First-principles data

According to r²SCAN+SOC, FePt2Ni (P2/m) has a magnetization M of 1.14 μB/atom.
According to LDA, Sc2Ti2CdSb (#107) has a magnetization M of 0.00 μB/atom.
At the r²SCAN level, cubic barium nickel trioxide (lattice fixed to that of SrNiO3) (remark: doubtful) shows a magnetization M of 0.27 μB/atom.
According to HSE, NpRu2 (#227) (remark: doubtful) has a magnetization M of 0.76 μB/atom.
According to vdW-DF-C09, RbIrSbO6 (#149) has a magnetization M of 0.16 μB/atom.
At the GGA-PBEsol level, WMn2AlB4 (Pmmm) shows a magnetization M of 0.29 μB/atom.
At the HSE level, Os3Ge (#221) shows a magnetization M of 0.57 μB/atom.
At the HSE level, Rh6CoPt (#65) shows a magnetization M of 0.60 μB/atom.
According to GGA-PBEsol, Cs2Li4ReO6 (P-3m1) has a magnetization M of 0.08 μB/atom.
According to revTPSS, Cd2WVN4 (P-6m2) has a magnetization M of 0.09 μB/atom.
At the r²SCAN level, Ca2CoAlO6 (C2/m) (on the lattice of Ca2IrAlO6) shows a magnetization M of 0.20 μB/atom.
At the LDA (VWN) level, NpRu2Si2 (#139) shows a magnetization M of 0.69 μB/atom.
According to r²SCAN, Fe3PtPdNi7 (#47) has a magnetization M of 1.29 μB/atom.
According to GGA-PBEsol, Fe2Co7Pd3 (#8) has a magnetization M of 1.51 μB/atom.
According to GGA-PBEsol, TiMnPtIn (F-43m) (remark: doubtful) has a magnetization M of 0.53 μB/atom.
According to r²SCAN+rVV10, VZr2S3Se3 (R3) has a magnetization M of 0.12 μB/atom.